Relaxed structures from a DFT study of C on Si's site near the interface of Al2O3 on 4H-SiC(0001)

They can include metastable forms and reference structures, such as a clean host or a free molecule. Learned potentials proposed many of the starting structures, and made any amorphous part.

A periodic cell (Al50C76H4O81Si74, charge -1, net moment 1 μB), relaxed in r2SCAN:
285
Lattice="11.0974 0 0 -0.4268 11.0892 0 0.2194 0.2714 24.2736" pbc="T T T"
C 8.172 0.79 0.121
C 10.323 3.074 0.219
C 7.308 3.743 0.211
C 4.271 4.434 0.171
C 6.476 6.651 0.225
C 0.429 8.199 0.217
C 5.576 9.622 0.179
C 0.051 0.082 0.298
C 5.167 1.511 0.311
C 3.42 7.508 0.285
C 8.669 8.906 0.262
C 2.58 10.469 0.291
C 2.206 2.329 0.379
C 1.286 5.233 0.383
C 9.452 5.973 0.43
Si 6.477 0.26 0.81
Si 8.602 2.516 0.793
Si 5.598 3.266 0.841
Si 4.73 6.184 0.773
Si 6.882 8.395 0.799
Si 0.452 1.833 0.889
Si 7.723 5.446 0.911
Si 1.696 7.012 0.885
Si 3.916 9.201 0.912
Si 0.867 9.889 0.899
Si 8.993 10.675 0.863
Si 3.486 1.065 0.988
Si 2.63 4.049 1.006
Si 9.902 7.693 1.002
Si 10.699 4.735 1.059
C 6.465 0.295 2.722
C 8.599 2.521 2.716
C 5.593 3.269 2.739
C 4.726 6.222 2.709
C 6.896 8.437 2.717
C 3.469 1.052 2.828
C 0.486 1.797 2.78
C 2.611 4.019 2.849
C 7.725 5.473 2.795
C 1.744 6.968 2.791
C 3.888 9.201 2.781
C 0.913 9.915 2.789
C 9.017 10.661 2.759
C 10.713 4.739 2.886
C 9.868 7.702 2.856
Si 1.753 0.552 3.429
Si 9.861 1.298 3.4
Si 6.89 2.033 3.362
Si 3.909 2.783 3.44
Si 8.989 4.233 3.438
Si 6.01 4.992 3.393
Si 3.039 5.753 3.426
Si 8.141 7.21 3.435
Si 5.179 7.944 3.372
Si 2.195 8.69 3.441
Si 10.295 9.436 3.435
Si 7.307 10.16 3.394
Si 4.345 10.906 3.429
Si 0.903 3.505 3.467
Si 0.051 6.477 3.477
C 6.885 2.047 5.241
C 1.759 0.547 5.311
C 9.864 1.296 5.295
C 3.899 2.769 5.317
C 0.904 3.502 5.339
C 9.002 4.251 5.318
C 6.012 4.995 5.285
C 3.034 5.732 5.315
C 0.048 6.474 5.349
C 8.129 7.227 5.339
C 5.169 7.937 5.276
C 2.215 8.686 5.345
C 10.302 9.434 5.317
C 7.3 10.162 5.286
C 4.335 10.902 5.306
Si 3.477 1.033 5.934
Si 0.475 1.772 5.944
Si 8.572 2.523 5.93
Si 5.616 3.264 5.922
Si 2.617 3.997 5.945
Si 7.716 5.487 5.936
Si 4.743 6.218 5.935
Si 9.847 7.713 5.949
Si 9.001 10.655 5.929
Si 6.466 0.327 5.954
Si 10.713 4.739 5.955
Si 1.761 6.96 5.962
Si 6.83 8.468 5.98
Si 3.948 9.183 5.982
Si 0.921 9.909 5.951
C 6.484 0.417 7.742
C 3.477 1.028 7.808
C 0.483 1.761 7.825
C 8.597 2.531 7.813
C 5.603 3.282 7.803
C 2.609 3.981 7.827
C 10.717 4.735 7.834
C 7.726 5.482 7.813
C 4.729 6.19 7.818
C 1.747 6.94 7.838
C 9.818 7.715 7.823
C 0.953 9.885 7.832
C 9.006 10.649 7.806
C 6.697 8.468 7.907
C 4.055 9.128 7.915
Si 8.108 0.785 8.402
Si 5.217 1.514 8.384
Si 2.2 2.246 8.447
Si 10.285 2.994 8.439
Si 7.311 3.762 8.444
Si 4.322 4.472 8.438
Si 9.425 5.98 8.45
Si 10.73 11.111 8.436
Si 1.328 5.208 8.461
Si 6.424 6.681 8.474
Si 3.471 7.414 8.47
Si 0.458 8.17 8.46
Si 8.491 8.95 8.456
Si 2.694 10.389 8.469
C 5.471 9.169 8.61
C 5.544 9.502 10.151
C 8.107 0.746 10.31
C 5.171 1.518 10.266
C 10.262 2.959 10.327
C 4.323 4.443 10.339
C 9.449 5.977 10.325
C 8.55 8.913 10.33
C 10.718 11.09 10.32
C 2.195 2.243 10.364
C 7.322 3.763 10.365
C 1.32 5.168 10.364
C 6.455 6.637 10.36
C 3.428 7.373 10.36
C 0.472 8.139 10.359
C 2.615 10.392 10.374
Si 6.371 0.182 10.821
Si 0.467 1.733 10.903
Si 8.535 2.459 10.887
Si 5.627 3.216 10.9
Si 2.62 3.966 10.944
Si 10.686 4.699 10.941
Si 3.861 9.09 10.925
Si 0.901 9.865 10.949
Si 8.975 10.635 10.897
Si 3.504 1.036 10.954
Si 7.782 5.496 11.039
Si 4.749 6.168 10.959
Si 1.731 6.878 10.97
Si 9.84 7.704 10.961
Si 6.846 8.367 10.97
H 0.491 1.684 12.381
O 5.693 11.164 12.448
O 10.61 4.667 12.53
H 4.703 6.138 12.454
O 9.066 10.73 12.537
O 3.659 1.129 12.644
O 8.422 2.43 12.561
O 5.63 3.16 12.583
O 2.774 3.985 12.631
O 1.806 6.832 12.64
O 9.726 7.89 12.621
O 6.876 8.257 12.579
O 3.716 9.154 12.591
O 0.872 9.684 12.603
O 8.023 5.663 12.68
Al 4.244 10.729 13.408
Al 4.033 2.885 13.541
Al 8.096 7.432 13.545
Al 9.36 4.154 13.647
Al 9.544 1.067 13.719
Al 2.007 8.464 13.652
Al 10.141 9.449 13.674
Al 6.921 2.435 13.782
Al 2.548 5.41 13.911
O 10.304 2.641 14.14
O 10.453 11.136 14.412
O 7.926 1.035 14.571
O 5.183 1.991 14.643
O 7.755 3.799 14.612
O 8.672 8.924 14.608
O 2.714 10.111 14.575
O 3.937 4.391 14.718
O 2.871 7.073 14.723
O 0.458 8.774 14.769
Al 1.079 11.027 14.836
O 2.019 1.657 14.874
Al 0.699 2.793 15.041
O 1.267 4.541 14.96
O 9.769 5.267 15.049
O 5.142 10.46 15.103
O 7.609 6.834 15.235
Al 7.958 5.164 15.735
Al 6.671 11.179 15.752
Al 0.148 5.495 15.971
Al 3.816 9.616 16.041
Al 4.738 1.383 16.225
Al 8.139 8.394 16.212
Al 4.439 4.397 16.404
Al 2.838 7.164 16.478
O 10.955 2.396 16.634
O 0.972 6.896 16.626
Al 0.366 8.623 16.592
O 0.583 10.667 16.602
O 6.225 4.387 16.762
O 4.532 8.007 16.811
O 2.311 8.884 16.843
O 6.394 1.373 16.891
O 7.354 10.021 16.886
O 3.468 11.123 17.002
O 4.045 2.776 17.124
O 9.695 8.465 17.148
O 8.889 5.077 17.32
O 3.252 5.537 17.262
Al 0.233 0.935 17.533
O 0.345 4.71 17.633
Al 6.841 2.946 17.686
Al 10.036 3.576 17.75
O 7.287 7.451 17.713
Al 1.923 10.445 17.839
O 8.524 2.63 18.076
Al 5.622 7.783 18.197
O 1.839 1.1 18.36
Al 1.877 5.176 18.409
Al 8.644 6.49 18.36
O 9.654 11.236 18.531
Al 3.272 2.117 18.567
O 0.577 9.073 18.615
Al 7.115 10.321 18.672
O 5.538 9.485 18.883
Al 9.896 9.085 18.979
O 10.617 2.641 19.245
O 2.373 3.559 19.198
O 2.694 10.002 19.339
Al 9.147 1.471 19.396
O 6.158 3.462 19.355
O 9.822 7.249 19.423
O 7.365 0.818 19.547
O 4.596 1.191 19.469
O 5.355 6.465 19.512
O 8.179 9.308 19.604
O 1.691 6.442 19.678
Al 4.304 10.472 19.671
O 8.131 5.518 19.763
Al 1.776 8.43 19.832
Al 6.472 5.12 19.94
Al 1.006 2.846 20.113
Al 5.914 2.052 20.453
O 3.372 8.134 20.61
Al 9.432 6.293 20.925
O 10.199 9.712 20.935
O 1.515 1.371 21.035
Al 4.424 6.898 21.061
O 9.616 1.164 21.199
O 0.684 4.189 21.191
Al 1.51 5.822 21.43
Al 8.515 9.192 21.405
O 4.511 10.33 21.434
Al 11.154 0.265 21.491
O 1.36 9.103 21.52
O 4.42 2.558 21.601
O 3.423 5.472 21.595
O 11.024 6.854 21.733
O 8.278 7.402 21.709
O 7.205 2.345 21.787
O 6.446 5.151 21.779
O 5.726 7.885 21.854
O 9.253 4.698 22.013
Al 3.02 9.337 22.049
O 7.267 10.366 21.964
Al 2.979 1.445 22.129
Al 8.261 0.948 22.386
Al 7.659 3.963 22.521
Al -0.002 8.525 22.545
Al 5.753 9.605 22.491
Al 3.936 4.069 22.619
Al 6.882 6.79 22.573
Al 10.849 4.212 22.741
O 2.754 10.964 23.035
O 0.391 0.348 23.143
O 3.509 8.04 23.128
O 9.368 9.15 23.115
O 2.599 2.824 23.173
O 1.233 5.271 23.222
H 5.36 1.769 23.491
H 9.724 6.295 23.616

A periodic cell (Al50C76H4O81Si74, charge +1, net moment 1 μB), relaxed in r2SCAN:
285
Lattice="11.0974 0 0 -0.4268 11.0892 0 0.2194 0.2714 24.2736" pbc="T T T"
C 8.169 0.785 0.122
C 10.318 3.07 0.222
C 7.305 3.737 0.212
C 4.269 4.427 0.171
C 6.472 6.644 0.222
C 0.425 8.196 0.214
C 5.574 9.616 0.178
C 0.049 0.077 0.297
C 5.164 1.505 0.313
C 3.417 7.502 0.283
C 8.666 8.902 0.26
C 2.578 10.464 0.288
C 2.204 2.324 0.376
C 1.282 5.226 0.381
C 9.449 5.969 0.432
Si 6.475 0.253 0.797
Si 8.598 2.511 0.785
Si 5.597 3.26 0.833
Si 4.727 6.176 0.759
Si 6.88 8.389 0.784
Si 0.449 1.829 0.881
Si 7.72 5.441 0.902
Si 1.691 7.007 0.874
Si 3.912 9.196 0.899
Si 0.865 9.883 0.889
Si 8.99 10.671 0.854
Si 3.482 1.06 0.981
Si 2.628 4.043 0.998
Si 9.901 7.689 0.993
Si 10.695 4.73 1.053
C 6.462 0.288 2.725
C 8.595 2.516 2.722
C 5.591 3.261 2.743
C 4.723 6.213 2.705
C 6.893 8.43 2.712
C 3.465 1.047 2.829
C 0.483 1.793 2.78
C 2.608 4.013 2.848
C 7.722 5.469 2.796
C 1.74 6.962 2.79
C 3.884 9.193 2.777
C 0.911 9.911 2.789
C 9.016 10.657 2.759
C 10.71 4.734 2.888
C 9.866 7.698 2.855
Si 6.886 2.026 3.346
Si 5.175 7.934 3.346
Si 1.748 0.548 3.418
Si 9.86 1.294 3.39
Si 3.904 2.778 3.43
Si 8.987 4.231 3.43
Si 6.007 4.987 3.38
Si 3.034 5.747 3.414
Si 8.14 7.205 3.419
Si 2.19 8.684 3.426
Si 10.294 9.431 3.423
Si 7.308 10.15 3.37
Si 4.337 10.897 3.407
Si 0.9 3.501 3.46
Si 0.048 6.472 3.468
C 1.755 0.545 5.311
C 9.862 1.294 5.296
C 6.882 2.043 5.253
C 3.895 2.764 5.318
C 0.9 3.5 5.34
C 8.998 4.25 5.321
C 6.01 4.989 5.284
C 3.03 5.727 5.313
C 0.044 6.473 5.349
C 8.126 7.226 5.337
C 5.166 7.925 5.26
C 2.214 8.684 5.343
C 10.302 9.432 5.316
C 7.302 10.153 5.282
C 4.327 10.894 5.303
Si 6.462 0.312 5.873
Si 3.465 1.033 5.922
Si 0.473 1.772 5.939
Si 8.577 2.524 5.919
Si 5.605 3.264 5.91
Si 2.61 3.995 5.939
Si 10.712 4.739 5.949
Si 7.713 5.486 5.923
Si 4.736 6.209 5.915
Si 1.758 6.957 5.948
Si 9.848 7.712 5.94
Si 6.82 8.457 5.939
Si 3.947 9.165 5.943
Si 0.919 9.909 5.942
Si 9.01 10.655 5.915
C 6.503 0.495 7.708
C 3.469 1.022 7.806
C 0.477 1.761 7.827
C 8.582 2.538 7.811
C 5.607 3.279 7.801
C 2.607 3.982 7.828
C 10.712 4.739 7.834
C 7.721 5.503 7.808
C 4.731 6.197 7.811
C 1.752 6.953 7.834
C 9.815 7.719 7.819
C 0.955 9.884 7.83
C 9.011 10.647 7.802
C 6.675 8.54 7.896
C 4.101 9.167 7.907
Si 8.171 0.796 8.43
Si 5.16 1.55 8.414
Si 10.289 2.999 8.448
Si 4.312 4.472 8.448
Si 10.741 11.113 8.446
Si 2.187 2.252 8.457
Si 7.306 3.775 8.461
Si 1.326 5.209 8.469
Si 9.428 5.988 8.455
Si 6.414 6.668 8.48
Si 3.462 7.393 8.479
Si 0.455 8.174 8.466
Si 8.517 8.954 8.471
Si 2.669 10.398 8.488
C 5.482 9.225 8.577
C 5.544 9.512 10.077
C 8.109 0.747 10.311
C 5.166 1.518 10.273
C 10.259 2.961 10.331
C 4.322 4.453 10.345
C 9.445 5.983 10.324
C 6.449 6.657 10.345
C 8.564 8.921 10.329
C 10.72 11.093 10.328
C 2.195 2.249 10.369
C 7.316 3.774 10.373
C 1.318 5.174 10.37
C 3.432 7.386 10.353
C 0.47 8.141 10.357
C 2.601 10.401 10.374
Si 6.382 0.213 10.84
Si 0.468 1.739 10.917
Si 8.536 2.474 10.909
Si 5.624 3.23 10.928
Si 10.678 4.705 10.949
Si 3.845 9.114 10.914
Si 8.987 10.639 10.919
Si 3.491 1.038 10.976
Si 2.616 3.973 10.963
Si 7.78 5.515 11.046
Si 4.75 6.18 10.972
Si 1.726 6.885 10.981
Si 9.846 7.702 10.978
Si 6.875 8.382 10.953
Si 0.893 9.858 10.968
H 0.498 1.693 12.391
O 5.707 11.151 12.435
O 10.583 4.678 12.533
H 4.721 6.164 12.461
O 9.057 10.736 12.547
O 3.666 1.114 12.647
O 8.413 2.421 12.565
O 5.616 3.153 12.596
O 2.771 3.985 12.64
O 1.804 6.84 12.64
O 9.715 7.898 12.625
O 6.861 8.298 12.553
O 3.787 9.167 12.556
O 0.877 9.659 12.609
O 7.976 5.718 12.669
Al 4.26 10.711 13.422
Al 4.004 2.865 13.582
Al 8.066 7.454 13.553
Al 9.551 1.06 13.745
Al 9.387 4.146 13.696
Al 1.952 8.436 13.704
Al 10.141 9.438 13.71
Al 6.921 2.444 13.809
Al 2.549 5.399 13.947
O 10.322 2.634 14.138
O 10.486 11.133 14.395
O 7.928 1.037 14.578
O 5.188 1.973 14.646
O 7.768 3.814 14.603
O 8.647 8.94 14.608
O 2.709 10.09 14.553
O 3.936 4.381 14.732
O 2.856 7.065 14.733
O 2.059 1.697 14.839
O 0.429 8.726 14.783
Al 1.109 11.068 14.85
O 1.26 4.549 14.968
Al 0.712 2.802 15.057
O 9.774 5.277 15.061
O 5.156 10.433 15.084
O 7.599 6.839 15.231
Al 7.944 5.172 15.752
Al 6.672 11.17 15.757
Al 0.145 5.502 15.998
Al 3.828 9.605 16.039
Al 4.747 1.396 16.247
Al 8.132 8.395 16.224
Al 4.448 4.403 16.422
Al 2.843 7.164 16.495
O 10.968 2.39 16.629
Al 0.367 8.616 16.618
O 0.598 10.691 16.593
O 0.983 6.892 16.656
O 6.243 4.384 16.753
O 4.535 8.001 16.81
O 2.313 8.889 16.829
O 6.405 1.373 16.89
O 7.353 10.017 16.892
O 3.476 11.121 16.976
O 4.056 2.784 17.138
O 9.693 8.464 17.146
O 8.894 5.076 17.325
O 3.26 5.537 17.27
Al 0.244 0.946 17.563
O 0.35 4.701 17.643
Al 6.855 2.943 17.695
O 7.288 7.444 17.711
Al 10.044 3.57 17.755
Al 1.936 10.452 17.83
O 8.537 2.623 18.08
Al 5.625 7.778 18.201
O 1.861 1.103 18.362
Al 1.881 5.178 18.419
Al 8.648 6.491 18.367
O 9.665 11.216 18.538
Al 3.283 2.128 18.587
O 0.577 9.075 18.602
Al 7.111 10.317 18.678
O 5.537 9.48 18.884
Al 9.895 9.095 18.979
O 10.641 2.607 19.228
O 2.381 3.565 19.21
O 2.699 9.995 19.326
Al 9.154 1.457 19.398
O 6.164 3.459 19.354
O 9.824 7.254 19.427
O 7.369 0.817 19.549
O 4.604 1.185 19.467
O 5.355 6.46 19.511
O 8.177 9.305 19.607
O 1.691 6.446 19.681
Al 4.305 10.466 19.674
O 8.135 5.516 19.767
Al 1.777 8.43 19.826
Al 6.475 5.117 19.941
Al 1.013 2.843 20.118
Al 5.923 2.045 20.451
O 3.373 8.135 20.611
Al 9.434 6.294 20.926
O 10.199 9.703 20.944
O 1.521 1.365 21.038
Al 4.421 6.893 21.054
O 9.621 1.161 21.2
O 0.676 4.187 21.188
Al 1.507 5.821 21.429
Al 8.512 9.187 21.404
O 4.507 10.332 21.438
Al 11.16 0.26 21.489
O 1.36 9.109 21.514
O 4.424 2.553 21.599
O 3.42 5.471 21.598
O 11.025 6.851 21.739
O 8.278 7.4 21.714
O 7.207 2.34 21.791
O 6.442 5.145 21.781
O 5.72 7.88 21.857
O 9.25 4.695 22.019
Al 3.019 9.332 22.045
O 7.266 10.363 21.967
Al 2.987 1.438 22.125
Al 8.262 0.944 22.378
Al 7.657 3.959 22.516
Al -0.006 8.528 22.529
Al 5.751 9.601 22.483
Al 3.938 4.064 22.609
Al 6.879 6.785 22.566
Al 10.844 4.206 22.735
O 2.754 10.96 23.04
O 0.391 0.345 23.146
O 3.503 8.039 23.131
O 9.365 9.149 23.119
O 2.603 2.815 23.175
O 1.228 5.26 23.224
H 5.357 1.765 23.492
H 9.723 6.29 23.617

A periodic cell (Al50C76H4O81Si74, charge +1, net moment 1 μB), relaxed in r2SCAN:
285
Lattice="11.0974 0 0 -0.4268 11.0892 0 0.2194 0.2714 24.2736" pbc="T T T"
C 8.172 0.78 0.123
C 10.318 3.064 0.226
C 7.308 3.728 0.212
C 4.277 4.421 0.178
C 6.479 6.639 0.222
C 0.434 8.193 0.206
C 5.579 9.612 0.178
C 0.053 0.073 0.296
C 5.169 1.501 0.315
C 3.424 7.498 0.282
C 8.672 8.897 0.259
C 2.583 10.462 0.288
C 2.207 2.321 0.375
C 1.286 5.222 0.38
C 9.455 5.963 0.426
Si 6.479 0.249 0.798
Si 8.598 2.503 0.791
Si 5.604 3.252 0.842
Si 4.735 6.172 0.762
Si 6.886 8.384 0.784
Si 0.452 1.825 0.881
Si 7.726 5.431 0.896
Si 1.698 7.003 0.87
Si 3.918 9.192 0.899
Si 0.87 9.88 0.886
Si 8.994 10.666 0.853
Si 3.485 1.058 0.98
Si 2.632 4.04 0.999
Si 9.912 7.683 0.982
Si 10.699 4.725 1.053
C 6.465 0.28 2.724
C 8.592 2.503 2.734
C 4.734 6.21 2.708
C 6.905 8.422 2.713
C 3.469 1.047 2.827
C 0.487 1.79 2.78
C 5.602 3.25 2.758
C 2.614 4.012 2.848
C 7.73 5.452 2.786
C 1.751 6.959 2.785
C 9.884 7.691 2.84
C 3.891 9.191 2.777
C 0.917 9.909 2.786
C 9.021 10.652 2.757
C 10.714 4.727 2.887
Si 1.752 0.546 3.416
Si 9.866 1.288 3.392
Si 6.886 2.002 3.376
Si 3.909 2.778 3.432
Si 8.993 4.216 3.432
Si 6.017 4.979 3.384
Si 3.045 5.746 3.414
Si 8.164 7.184 3.391
Si 5.183 7.934 3.351
Si 2.197 8.682 3.424
Si 10.3 9.426 3.416
Si 7.313 10.149 3.37
Si 4.34 10.899 3.403
Si 0.907 3.498 3.459
Si 0.062 6.465 3.462
C 1.756 0.548 5.309
C 9.868 1.288 5.297
C 6.871 1.989 5.312
C 3.898 2.77 5.319
C 0.911 3.499 5.339
C 9.006 4.221 5.324
C 6.022 4.979 5.289
C 3.047 5.733 5.31
C 0.07 6.461 5.342
C 8.175 7.183 5.284
C 5.182 7.939 5.271
C 2.219 8.688 5.341
C 10.306 9.426 5.308
C 7.309 10.147 5.28
C 4.318 10.904 5.292
Si 6.434 0.248 5.937
Si 3.46 1.047 5.918
Si 0.476 1.775 5.938
Si 8.574 2.497 5.934
Si 5.609 3.253 5.92
Si 2.618 4.006 5.938
Si 10.72 4.73 5.947
Si 7.732 5.466 5.918
Si 4.753 6.218 5.916
Si 9.877 7.696 5.923
Si 6.89 8.421 5.882
Si 3.945 9.196 5.942
Si 0.918 9.912 5.933
Si 9.016 10.653 5.912
Si 1.78 6.961 5.952
C 7.01 8.306 7.724
C 3.452 1.057 7.808
C 0.476 1.776 7.826
C 8.543 2.475 7.826
C 5.614 3.251 7.81
C 2.616 4.008 7.828
C 10.72 4.731 7.833
C 7.745 5.462 7.802
C 4.753 6.222 7.806
C 1.801 6.98 7.839
C 9.891 7.697 7.801
C 0.93 9.902 7.821
C 9.011 10.654 7.798
C 6.355 0.101 7.888
C 4.08 9.275 7.902
Si 5.138 1.546 8.447
Si 10.271 2.99 8.448
Si 9.442 5.984 8.447
Si 6.455 6.686 8.438
Si 8.606 8.936 8.425
Si 10.728 11.138 8.447
Si 8.114 0.734 8.467
Si 2.179 2.29 8.458
Si 7.311 3.761 8.465
Si 4.322 4.495 8.451
Si 1.34 5.236 8.471
Si 3.519 7.477 8.485
Si 0.491 8.179 8.461
Si 2.604 10.454 8.479
C 5.31 9.937 8.564
C 5.508 9.739 10.07
C 8.119 0.796 10.342
C 5.16 1.58 10.299
C 10.264 2.995 10.33
C 4.322 4.503 10.346
C 9.442 6.015 10.317
C 6.44 6.726 10.305
C 8.565 8.962 10.289
C 10.721 11.124 10.33
C 2.194 2.289 10.369
C 7.315 3.815 10.381
C 1.319 5.213 10.376
C 3.446 7.446 10.363
C 0.469 8.171 10.353
C 2.587 10.443 10.363
Si 6.403 0.317 10.922
Si 0.469 1.771 10.918
Si 8.549 2.522 10.916
Si 5.618 3.288 10.938
Si 10.673 4.74 10.949
Si 6.855 8.454 10.879
Si 3.863 9.174 10.906
Si 8.99 10.669 10.918
Si 3.483 1.077 10.983
Si 2.618 4.013 10.964
Si 7.763 5.578 11.029
Si 4.757 6.234 10.96
Si 1.736 6.927 10.979
Si 9.836 7.734 10.966
Si 0.892 9.883 10.973
H 0.504 1.721 12.392
H 4.751 6.208 12.449
O 6.181 0.253 12.532
O 10.543 4.698 12.532
O 6.843 8.404 12.484
O 3.872 9.268 12.535
O 9.062 10.749 12.547
O 8.434 2.452 12.574
O 5.612 3.199 12.604
O 2.772 4.018 12.643
O 7.904 5.815 12.643
O 1.806 6.875 12.64
O 9.693 7.936 12.611
O 0.881 9.67 12.613
O 3.65 1.151 12.653
Al 4.28 10.783 13.439
Al 8.012 7.507 13.515
Al 4.014 2.9 13.582
Al 9.398 4.106 13.712
Al 1.904 8.439 13.732
Al 10.12 9.447 13.711
Al 9.56 1.058 13.757
Al 6.916 2.425 13.789
Al 2.548 5.412 13.956
O 10.346 2.623 14.144
O 10.49 11.131 14.4
O 7.948 1.054 14.6
O 5.175 1.98 14.644
O 7.76 3.82 14.584
O 8.608 8.974 14.596
O 2.695 10.086 14.553
O 3.933 4.398 14.74
O 2.839 7.076 14.741
O 0.393 8.711 14.788
O 2.062 1.701 14.863
Al 1.109 11.08 14.86
O 1.259 4.558 14.975
Al 0.723 2.81 15.077
O 9.772 5.26 15.062
O 5.15 10.457 15.099
O 7.595 6.857 15.209
Al 7.945 5.186 15.728
Al 6.677 11.184 15.767
Al 0.137 5.506 16.004
Al 3.818 9.611 16.036
Al 4.743 1.399 16.247
Al 8.121 8.402 16.215
Al 4.445 4.409 16.429
Al 2.835 7.169 16.504
O 10.963 2.394 16.636
Al 0.355 8.617 16.625
O 0.59 10.692 16.597
O 0.975 6.894 16.665
O 6.237 4.392 16.751
O 4.526 8.006 16.81
O 2.303 8.893 16.828
O 6.4 1.385 16.893
O 7.347 10.023 16.898
O 3.464 11.126 16.976
O 4.05 2.788 17.139
O 9.681 8.468 17.141
O 8.884 5.082 17.316
O 3.254 5.541 17.274
Al 0.236 0.949 17.57
O 0.343 4.704 17.648
Al 6.851 2.955 17.692
O 7.279 7.445 17.703
Al 10.035 3.575 17.759
Al 1.929 10.454 17.832
O 8.531 2.628 18.086
Al 5.618 7.78 18.2
O 1.854 1.105 18.367
Al 1.876 5.178 18.422
Al 8.637 6.493 18.363
O 9.657 11.217 18.54
Al 3.28 2.128 18.587
O 0.57 9.074 18.603
Al 7.106 10.316 18.683
O 5.532 9.48 18.885
Al 9.887 9.094 18.98
O 10.637 2.607 19.23
O 2.377 3.565 19.21
O 2.695 9.993 19.326
Al 9.149 1.458 19.401
O 6.159 3.46 19.353
O 9.818 7.253 19.421
O 4.6 1.184 19.467
O 5.352 6.46 19.511
O 7.364 0.816 19.552
O 8.171 9.302 19.609
O 1.689 6.445 19.684
Al 4.3 10.466 19.675
O 8.13 5.516 19.764
Al 1.773 8.429 19.828
Al 6.47 5.117 19.942
Al 1.011 2.84 20.119
Al 5.924 2.042 20.448
O 3.37 8.134 20.612
Al 9.433 6.292 20.922
O 10.197 9.702 20.94
O 1.52 1.365 21.039
Al 4.419 6.894 21.056
O 9.621 1.16 21.201
O 0.675 4.184 21.189
Al 1.506 5.817 21.431
Al 8.511 9.185 21.405
O 4.506 10.33 21.438
Al 11.159 0.258 21.489
O 1.359 9.112 21.514
O 4.426 2.552 21.6
O 3.421 5.47 21.603
O 11.025 6.85 21.734
O 8.28 7.397 21.714
O 7.207 2.337 21.79
O 6.442 5.143 21.782
O 5.723 7.878 21.855
O 9.248 4.692 22.017
Al 3.019 9.331 22.046
O 7.266 10.361 21.968
Al 2.987 1.438 22.125
Al 8.262 0.942 22.38
Al 7.657 3.954 22.516
Al -0.005 8.526 22.526
Al 5.75 9.598 22.483
Al 3.944 4.062 22.612
Al 6.88 6.783 22.565
Al 10.841 4.201 22.736
O 2.756 10.959 23.04
O 0.392 0.344 23.145
O 3.512 8.039 23.13
O 9.368 9.148 23.117
O 2.605 2.816 23.175
O 1.225 5.257 23.225
H 5.362 1.767 23.494
H 9.729 6.281 23.612
